DFT results

Q: What does harmonic transition-state theory on RPBE//rev-vdW-DF2 give for scission of surface-bound Co(PF₃)₃ into surface-bound Co(PF₃)₂ and PF₃ on the Co/Si termination of CoSi₂(110)?
A: The log10 of the rate constant of the forward reaction in s⁻¹ at 200 °C is 3.4, the log10 of the rate constant of the forward reaction in s⁻¹ at 300 °C is 5.0, the log10 of the rate constant of the forward reaction in s⁻¹ at 400 °C is 6.2 and the common logarithm of the rate constant of the back reaction in s⁻¹ per site, at 300 °C and unit coverages is 0.7.

Task: estimate the harmonic transition-state theory on RPBE//rev-vdW-DF2 result for the reaction CH2CHCHCO* → CH2CCHCO* + H* on Al/Ru-terminated RuAl(110).
Answer: log10 of the rate constant of the forward reaction in s⁻¹ at 200 °C 9.1, log10 of the rate constant of the forward reaction in s⁻¹ at 300 °C 10.0, log10 of the rate constant of the forward reaction in s⁻¹ at 400 °C 10.5, common logarithm of the rate constant of the back reaction in s⁻¹ per site, at 300 °C and unit coverages 8.8 and base-10 logarithm of the reactive sticking coefficient at 300 °C 0.0

Q: What does harmonic transition-state theory on RPBE//rev-vdW-DF2 give for the reaction Mo(NH3)P(PF3)3* → Mo(NH3)(PF3)3* + P* on Mo/N-terminated β-Mo2N(001) (remark: the barrier may be too low, as DFT didn't follow the whole path)?
A: The log10 of the rate constant of the forward reaction in s⁻¹ at 200 °C is 7.4, the log10 of the rate constant of the forward reaction in s⁻¹ at 300 °C is 8.2, the log10 of the rate constant of the forward reaction in s⁻¹ at 400 °C is 8.8 and the common logarithm of the rate constant of the back reaction in s⁻¹ per site, at 300 °C and unit coverages is 4.2.

Task: estimate the harmonic transition-state theory on r2SCAN+rVV10//rev-vdW-DF2 result for the reaction Ru(cymene)(tmm)* → Ru(tmm)* + cymene* on Ru(0001) precovered with 3.8 NH per nm² (1.59 nm² cell, cymene: p-cymene, tmm: trimethylenemethane) (remark: the same calculation in rev-vdW-DF2 missed its lab check on clean surfaces' barriers; the path may rise further; only an estimate, as no saddle converged; may be too fast, as any rise to the separated fragments isn't counted).
Answer: log10 of the rate constant of the forward reaction in s⁻¹ at 200 °C 1.9, log10 of the rate constant of the forward reaction in s⁻¹ at 300 °C 4.0 and log10 of the rate constant of the forward reaction in s⁻¹ at 400 °C 5.5

Task: estimate the harmonic transition-state theory on optB88-vdW//rev-vdW-DF2 result for the loss of one O atom from adsorbed PF₂O to the Rh(100) surface, leaving PF₂* and O* (remark: the same calculation in rev-vdW-DF2 missed its lab check on barriers).
Answer: log10 of the rate constant of the forward reaction in s⁻¹ at 200 °C 0.0, log10 of the rate constant of the forward reaction in s⁻¹ at 300 °C 2.2, log10 of the rate constant of the forward reaction in s⁻¹ at 400 °C 3.8 and common logarithm of the rate constant of the back reaction in s⁻¹ per site, at 300 °C and unit coverages 4.8

Task: estimate the harmonic transition-state theory on optB88-vdW//rev-vdW-DF2 result for the reaction Mo((CH3)3CN)2(N(CH3)2)2* → Mo((CH3)3CN)(N(CH3)2)2* + (CH3)3CN* on Si-terminated tetragonal MoSi2(112) precovered with 2.4 N(CH3)2 per nm² (supercell area of 1.65 nm²) (remark: the same calculation in rev-vdW-DF2 missed its lab check on clean surfaces' barriers; the surface itself rearranges; the layer rearranges into a higher form than its reference, and a lower one may exist; may be too fast, as any rise to the separated fragments isn't counted).
Answer: log10 of the rate constant of the forward reaction in s⁻¹ at 200 °C -8.7, log10 of the rate constant of the forward reaction in s⁻¹ at 300 °C -5.1, log10 of the rate constant of the forward reaction in s⁻¹ at 400 °C -2.5 and log10(reaction probability per collision from the gas) at 300 °C, site blocking by the layer ignored -8.3

Q: What does harmonic transition-state theory on rev-vdW-DF2 give for the reaction of adsorbed cyclo[CH(O)CHCHCHCHCH] with adsorbed O to adsorbed cyclo[CCHCHCH(O)CHCH] and OH on Ir(100) (remark: this method missed its lab check on barriers; the barrier may be too low, as DFT didn't follow the whole path; a lower minimum lies just before the saddle)?
A: The log10 of the forward rate constant in site⁻¹ s⁻¹ at 200 °C and unit coverages is 0.7, the log10 of the forward rate constant in site⁻¹ s⁻¹ at 300 °C and unit coverages is 2.8 and the log10 of the forward rate constant in site⁻¹ s⁻¹ at 400 °C and unit coverages is 4.3.

Q: What does harmonic transition-state theory on RPBE//rev-vdW-DF2 give for the reaction Ni(Me-amd)* → Ni* + Me-amd* on Si-terminated NiSi2(111) precovered with 5.2 Cl per nm² (1.15 nm² cell, Me-amd: N,N'-dimethylacetamidinate)?
A: The log10 of the rate constant of the forward reaction in s⁻¹ at 200 °C is -5.2, the log10 of the rate constant of the forward reaction in s⁻¹ at 300 °C is -2.1, the log10 of the rate constant of the forward reaction in s⁻¹ at 400 °C is 0.1 and the common logarithm of the rate constant of the back reaction in s⁻¹ per site, at 300 °C and unit coverages is -2.4.

Task: estimate the harmonic transition-state theory on RPBE//rev-vdW-DF2 result for the reaction MoH2Cp2* + O* → MoH2(Cp)* + cyclo[CH(O)CHCHCHCH]* on Mo(110) (remark: an adsorbate's ring lies on the surface, and has nearly left its metal).
Answer: log10 of the forward rate constant in site⁻¹ s⁻¹ at 200 °C and unit coverages -13.8, log10 of the forward rate constant in site⁻¹ s⁻¹ at 300 °C and unit coverages -9.1 and log10 of the forward rate constant in site⁻¹ s⁻¹ at 400 °C and unit coverages -5.8

Q: What does harmonic transition-state theory on RPBE//rev-vdW-DF2 give for SiH₂Cl₂* dissociation into SiH₂Cl* and Cl* on Si-terminated TaSi₂(101̄2) with 6.5 preadsorbed I atoms per nm² (supercell area of 1.53 nm²) (remark: the surface itself rearranges; an adsorbed state may be short-lived; it may split as it lands; the layer rearranges into a higher form than its reference, and a lower one may exist; the search may have missed a lower arrangement of the layer; the reactant is unbound in this method, so this means little)?
A: The log10 of the rate constant of the forward reaction in s⁻¹ at 200 °C is -21.3, the log10 of the rate constant of the forward reaction in s⁻¹ at 300 °C is -15.6 and the log10 of the rate constant of the forward reaction in s⁻¹ at 400 °C is -11.6.

Task: estimate the harmonic transition-state theory on r2SCAN+rVV10//rev-vdW-DF2 result for the cleavage of SiH₃Cl* into SiH₃* and Cl* on the (100) face of Co/Si-terminated CoSi predosed with 0.6 iPr-dad per square nanometre (1.56 nm² cell, iPr-dad: 1,4-diisopropyl-1,4-diazabutadiene) (remark: the same calculation in rev-vdW-DF2 missed its lab check on clean surfaces' barriers; it may split as it lands; the slab's lower magnetic state isn't used).
Answer: log10 of the rate constant of the forward reaction in s⁻¹ at 200 °C 9.2, log10 of the rate constant of the forward reaction in s⁻¹ at 300 °C 9.9 and log10 of the rate constant of the forward reaction in s⁻¹ at 400 °C 10.3

Q: What does harmonic transition-state theory on optB88-vdW//rev-vdW-DF2 give for cyclo[CH₂CH₂CH₂CH₂CH₂]* → cyclo[CH₂CH₂CH₂CH₂CH]* + H* on the Si/Ti-terminated C54-TiSi₂(131) surface (axes a < b < c) (remark: the same calculation in rev-vdW-DF2 missed its lab check on barriers)?
A: The log10 of the rate constant of the forward reaction in s⁻¹ at 200 °C is 5.6, the log10 of the rate constant of the forward reaction in s⁻¹ at 300 °C is 6.8, the log10 of the rate constant of the forward reaction in s⁻¹ at 400 °C is 7.6, the common logarithm of the rate constant of the back reaction in s⁻¹ per site, at 300 °C and unit coverages is 8.5 and the base-10 logarithm of the reactive sticking coefficient at 300 °C is -3.1.

Task: estimate the harmonic transition-state theory on rev-vdW-DF2 result for the reaction Ni(tmeda)Cl2* → NiCl2* + tmeda* on Al/Ni-terminated NiAl(110) precovered with 5.5 C2H5 per nm² (1.64 nm² cell, tmeda: tetramethylethylenediamine) (remark: this method missed its lab check on clean surfaces' barriers; the layer has a lower arrangement that the search missed; the search may have missed a lower arrangement of the layer; DFT didn't follow the whole path; may be too fast, as any rise to the separated fragments isn't counted).
Answer: log10 of the rate constant of the forward reaction in s⁻¹ at 200 °C 6.3, log10 of the rate constant of the forward reaction in s⁻¹ at 300 °C 7.6 and log10 of the rate constant of the forward reaction in s⁻¹ at 400 °C 8.5

Task: estimate the harmonic transition-state theory on rev-vdW-DF2 result for the loss of one F atom from adsorbed SiHF to the Pt(111) surface, leaving SiH* and F* (remark: this method missed its lab check on barriers; the saddle has no imaginary mode on a rigid slab).
Answer: log10 of the rate constant of the forward reaction in s⁻¹ at 200 °C -6.1, log10 of the rate constant of the forward reaction in s⁻¹ at 300 °C -2.8, log10 of the rate constant of the forward reaction in s⁻¹ at 400 °C -0.6 and common logarithm of the rate constant of the back reaction in s⁻¹ per site, at 300 °C and unit coverages 11.0

Q: What does harmonic transition-state theory on RPBE//rev-vdW-DF2 give for the reaction SiH2Cl2* → SiH2Cl* + Cl* on Si-terminated MnP-type RhSi(011) (axes b < a < c) precovered with 4.4 CH2CHCH2 per nm² (1.58 nm² cell) (remark: the barrier may be too high, as the path starts above the reactants' lowest state; the layer rearranges into a higher form than its reference, and a lower one may exist; the reactant is unbound in this method, so this means little)?
A: The log10 of the rate constant of the forward reaction in s⁻¹ at 200 °C is -28.4, the log10 of the rate constant of the forward reaction in s⁻¹ at 300 °C is -21.5 and the log10 of the rate constant of the forward reaction in s⁻¹ at 400 °C is -16.6.

Q: What does harmonic transition-state theory on optB88-vdW//rev-vdW-DF2 give for the reaction Al(N(CH₃)₂)3* + CuI* → Al(N(CH₃)₂)3I* + Cu* on Al/Cu-terminated η2-CuAl(001) (axes b < c < a) (remark: the same calculation in rev-vdW-DF2 missed its lab check on barriers; the barrier may be too low, as DFT didn't follow the whole path)?
A: The log10 of the forward rate constant in site⁻¹ s⁻¹ at 200 °C and unit coverages is -0.6, the log10 of the forward rate constant in site⁻¹ s⁻¹ at 300 °C and unit coverages is 1.6, the log10 of the forward rate constant in site⁻¹ s⁻¹ at 400 °C and unit coverages is 3.1 and the common logarithm of the rate constant of the back reaction in s⁻¹ per site, at 300 °C and unit coverages is 6.7.

Q: What does harmonic transition-state theory on r2SCAN+rVV10//rev-vdW-DF2 give for the reaction cyclo[CH(SiI₃)CHCHCHCH]* → cyclo[CH(SiI₂)CHCHCHCH]* + I* on Si-terminated Mo₅Si₃(110) (remark: the same calculation in rev-vdW-DF2 missed its lab check on barriers; an earlier saddle may be higher)?
A: The log10 of the rate constant of the forward reaction in s⁻¹ at 200 °C is 7.6, the log10 of the rate constant of the forward reaction in s⁻¹ at 300 °C is 8.6, the log10 of the rate constant of the forward reaction in s⁻¹ at 400 °C is 9.3, the common logarithm of the rate constant of the back reaction in s⁻¹ per site, at 300 °C and unit coverages is -7.6 and the base-10 logarithm of the reactive sticking coefficient at 300 °C is 0.0.

Task: estimate the harmonic transition-state theory on rev-vdW-DF2 result for the surface reaction cyclo[CH₂CH₂CH₂CH₂CH₂]ad → cyclo[CH₂CH₂CH₂CH₂CH]ad + Had on Al/Cu-terminated θ-CuAl₂(101) (remark: this method missed its lab check on barriers).
Answer: log10 of the rate constant of the forward reaction in s⁻¹ at 200 °C -2.5, log10 of the rate constant of the forward reaction in s⁻¹ at 300 °C 0.0, log10 of the rate constant of the forward reaction in s⁻¹ at 400 °C 1.8, common logarithm of the rate constant of the back reaction in s⁻¹ per site, at 300 °C and unit coverages 1.7 and base-10 logarithm of the reactive sticking coefficient at 300 °C -12.5

Task: estimate the harmonic transition-state theory on optB88-vdW//rev-vdW-DF2 result for the reaction HfH(cyclo[CCHCHCHCH])Cp(NH)* → Hf(cyclo[CCHCHCHCH])Cp(NH)* + H* on Hf/N-terminated HfN(100) (remark: the same calculation in rev-vdW-DF2 missed its lab check on barriers).
Answer: log10 of the rate constant of the forward reaction in s⁻¹ at 200 °C 6.3, log10 of the rate constant of the forward reaction in s⁻¹ at 300 °C 7.5, log10 of the rate constant of the forward reaction in s⁻¹ at 400 °C 8.3 and common logarithm of the rate constant of the back reaction in s⁻¹ per site, at 300 °C and unit coverages 10.3

Task: estimate the harmonic transition-state theory on rev-vdW-DF2 result for the reaction Zr(CH₃)₂* + H* → Zr(CH₃)* + CH₄* on Al-terminated D023-ZrAl₃(110) (remark: this method missed its lab check on barriers; the saddle is only one stage's, and another may be higher; DFT didn't follow the whole path).
Answer: log10 of the forward rate constant in site⁻¹ s⁻¹ at 200 °C and unit coverages 4.3, log10 of the forward rate constant in site⁻¹ s⁻¹ at 300 °C and unit coverages 6.0, log10 of the forward rate constant in site⁻¹ s⁻¹ at 400 °C and unit coverages 7.2 and common logarithm of the rate constant of the back reaction in s⁻¹ per site, at 300 °C and unit coverages 5.4

Q: What does harmonic transition-state theory on optB88-vdW//rev-vdW-DF2 give for the reaction Sc(Me-amd)Cp2* → ScCp2* + Me-amd* on Al/Sc-terminated Al3Sc(111) precovered with 6.9 CH3 per nm² (2.03 nm² cell, Me-amd: N,N'-dimethylacetamidinate) (remark: the same calculation in rev-vdW-DF2 missed its lab check on clean surfaces' barriers; the layer rearranges into a higher form than its reference, and a lower one may exist; DFT didn't follow the whole path; may be too fast, as any rise to the separated fragments isn't counted)?
A: The log10 of the rate constant of the forward reaction in s⁻¹ at 200 °C is -18.9, the log10 of the rate constant of the forward reaction in s⁻¹ at 300 °C is -13.8, the log10 of the rate constant of the forward reaction in s⁻¹ at 400 °C is -10.2 and the log10(reaction probability per collision from the gas) at 300 °C, site blocking by the layer ignored is -25.0.

Task: estimate the harmonic transition-state theory on rev-vdW-DF2 result for C–SiCl bond scission in cyclo[C(CH₃)(SiCl)CHCHCHCH]* giving (MeCp)* + SiCl* on Si-terminated HfSi(210) (lattice axes b < c < a) (remark: this method missed its lab check on barriers; a lower path, on which other bonds change too, may exist).
Answer: log10 of the rate constant of the forward reaction in s⁻¹ at 200 °C 6.4, log10 of the rate constant of the forward reaction in s⁻¹ at 300 °C 7.6, log10 of the rate constant of the forward reaction in s⁻¹ at 400 °C 8.4 and common logarithm of the rate constant of the back reaction in s⁻¹ per site, at 300 °C and unit coverages 4.2

Task: estimate the harmonic transition-state theory on rev-vdW-DF2 result for the reaction Ti(CH3CH(CH3)O)* + H* → Ti* + CH3CH(CH3)OH* on Si/Ti-terminated Ti5Si3(0001) (remark: this method missed its lab check on barriers; the program warned about an electronic state; the saddle is only one stage's, and another may be higher; DFT didn't follow the whole path).
Answer: log10 of the forward rate constant in site⁻¹ s⁻¹ at 200 °C and unit coverages -13.9, log10 of the forward rate constant in site⁻¹ s⁻¹ at 300 °C and unit coverages -8.9, log10 of the forward rate constant in site⁻¹ s⁻¹ at 400 °C and unit coverages -5.4 and common logarithm of the rate constant of the back reaction in s⁻¹ per site, at 300 °C and unit coverages 13.1

Task: estimate the harmonic transition-state theory on rev-vdW-DF2 result for the reaction SiH3CH3* → SiH2CH3* + H* on Ru/Si-terminated CsCl-type RuSi(110) precovered with 7.2 Cl per nm² (0.97 nm² cell) (remark: this method missed its lab check on clean surfaces' barriers; the layer rearranges into a higher form than its reference, and a lower one may exist; the surface itself rearranges).
Answer: log10 of the rate constant of the forward reaction in s⁻¹ at 200 °C 7.7, log10 of the rate constant of the forward reaction in s⁻¹ at 300 °C 8.6 and log10 of the rate constant of the forward reaction in s⁻¹ at 400 °C 9.3

Q: What does harmonic transition-state theory on rev-vdW-DF2 give for the reaction Ni(CH2CHCH2)(Cp)* → Ni(CH2CHCH2)* + (Cp)* on Ni/Si-terminated NiSi(111) precovered with 7.8 Ni per nm² (1.16 nm² cell) (remark: this method missed its lab check on clean surfaces' barriers; an adsorbed state may be short-lived; only an estimate, as no saddle converged; may be too fast, as any rise to the separated fragments isn't counted)?
A: The log10 of the rate constant of the forward reaction in s⁻¹ at 200 °C is 12.2, the log10 of the rate constant of the forward reaction in s⁻¹ at 300 °C is 12.4 and the log10 of the rate constant of the forward reaction in s⁻¹ at 400 °C is 12.5.

Task: estimate the harmonic transition-state theory on r2SCAN+rVV10//rev-vdW-DF2 result for the loss of one Br atom from adsorbed SiBrCH₃ to the W(110) surface, leaving SiCH₃* and Br* (remark: the same calculation in rev-vdW-DF2 missed its lab check on barriers; no saddle, as the path falls straight to the products).
Answer: log10 of the rate constant of the forward reaction in s⁻¹ at 200 °C 11.9, log10 of the rate constant of the forward reaction in s⁻¹ at 300 °C 12.1, log10 of the rate constant of the forward reaction in s⁻¹ at 400 °C 12.3 and common logarithm of the rate constant of the back reaction in s⁻¹ per site, at 300 °C and unit coverages -28.9

Q: What does harmonic transition-state theory on rev-vdW-DF2 give for the reaction SiCl4* → SiCl3* + Cl* on Si-terminated Mo3Si(110) precovered with 8.9 Si per nm² (1.35 nm² cell) (remark: this method missed its lab check on clean surfaces' barriers; may be too fast, as any rise to the separated fragments isn't counted)?
A: The log10 of the rate constant of the forward reaction in s⁻¹ at 200 °C is 0.7, the log10 of the rate constant of the forward reaction in s⁻¹ at 300 °C is 2.7, the log10 of the rate constant of the forward reaction in s⁻¹ at 400 °C is 4.2 and the base-10 logarithm of the reactive sticking coefficient at 300 °C is -9.1.